{"formula": "Br3 Cl1 K2 O2 Os1", "sg": "Fmm2", "xc": "MS0", "remark": "doubtful: the cell and its end members may not have kept one structure", "energy of mixing from K2OsO2Cl4 and K2OsO2Br4 in the I4/mmm structure [meV/atom]": 2.898}